DFT results

[DFT-r2SCAN] rhombohedral InPY2 in R-3m, rhombohedral: E_f = -1.19 eV atom⁻¹
[r2SCAN+SOC] orthorhombic Ga4NP2Sb in Pmm2, orthorhombic: electronic density of states near the Fermi level (within about 0.4 eV) = 0.113 states/eV per atom
[r2SCAN+D3(BJ)] rhombohedral CaMgP2Se6 in R3, rhombohedral, two-dimensional crystal, 1 layer thick: average electron effective mass = 0.47 mₑ
[PBEsol+D3(BJ)] MgZnTe2 in Pna21, (010) surface, 13.3 Å film: VBM depth below vacuum = 5.54 eV
[DFT-HSE06] monoclinic KO6Pb2Ru in P21/c, monoclinic, (010) surface, 9.4 Å thick: electronic density of states near the Fermi level (within about 0.2 eV) = 0.065 states/eV per atom, maximum local spin moment = 1.513 Bohr magnetons
[SOGGA] tetragonal Al4V2Y in I4/mmm, tetragonal, (101) surface, 8.2 Å thick: electronic density of states near the Fermi level (within about 0.2 eV) = 0.948 states/eV per atom
[GW (G0W0@r2SCAN)] rhombohedral La2O6SrZr in R3, rhombohedral, neutral La vacancy (VLa) (site 1 of 2), supercell size: 70 atoms (remark: doubtful): calculated maximum gap around the Fermi energy = 3.006 eV, calculated highest occupied to lowest unoccupied eigenvalue gap = 2.807 eV
[DFT-PBEsol] Cu2ZnSiS2Te2 in C2, Se substituting for Te, 1 in 8: substitutional energy = -0.50 eV
[DFT-r2SCAN] monoclinic O4Sn3 in P21/c, monoclinic, Si substitutional on Sn (SiSn) (3-fold site), 1 in every 12 substituted (remark: doubtful: it includes the strain energy of another functional's geometry): substitutional energy = -0.58 eV
[SG4] orthorhombic AsBaBiCaCd in Cmc21, orthorhombic, (100) surface, 6.8 Å thick: VBM depth below vacuum = 3.66 eV
[HSEsol] tetragonal LaOSn in P4/nmm, tetragonal, (100) surface, 4.0 Å thick (remark: doubtful): electronic density of states near the Fermi level (within about 0.2 eV) = 0.159 states/eV per atom
[DFT (LDA)] monoclinic CuO4Se in C2/c, monoclinic: calculated highest occupied to lowest unoccupied eigenvalue gap = 0.374 eV
[DFT-HSE06] monoclinic BiO3Sr in C2/c, monoclinic, Sn substitutional on Bi (SnBi) (site 2 of 2), 1 in every 8 substituted (remark: doubtful: it includes the strain energy of another functional's geometry): substitutional energy = -1.26 eV
[DFT-r2SCAN] orthorhombic BaPd2Sr2 in Cmc21, orthorhombic, (100) surface, 4.5 Å thick: vacuum work function = 2.05 eV
[DFT-PBEsol] LaRuSi2 in P21/m, Pt substituting for Ru, 1 in 8: electronic density of states near the Fermi level (within about 0.4 eV) = 0.409 states/eV per atom
[DFT-HSE06] RbZnInAs2 in C2/m: volume = 29.6 Å³/atom
[DFT-PBEsol] tetragonal Cl4CuSr in I4/mcm, tetragonal: E_f = -1.50 eV atom⁻¹
[DD-PBE0] WMo3S4Se4 in P-6m2, neutral S-on-Se antisite (next to 3 Mo), 36-atom cell: calculated maximum gap around the Fermi energy = 1.055 eV, calculated highest occupied to lowest unoccupied eigenvalue gap = 1.055 eV
[r2SCAN+D3(BJ)] TaIr2RuSi2 in I4mm: calculated band-gap energy = 0.00 eV
[MS-B86bl] hexagonal Ag2Mg3Sr in P6/mmm, hexagonal: electronic density of states near the Fermi level (within about 0.4 eV) = 0.499 states/eV per atom
[BEEF-vdW] monoclinic NbSe3TeZr in Pm, monoclinic: E_f = -0.92 eV atom⁻¹
[PET-OMat-S (machine-learned potential)] Pb4Sn3S7 in Imm2, neutral S-on-Pb antisite (site 3 of 4), 28-atom cell, from the pure elements: formation energy E_f = 2.75 eV
[DFT-PBEsol] trigonal CaO2Zn in P3121, trigonal, (10-10) surface, 15.7 Å thick: CBM depth below vacuum = 2.45 eV
[MACE-MPA-0 (machine-learned potential)] Co4PtNi3 in R3m, (11-20) surface, 3.8 Å film: surface energy = 2.30 J/m²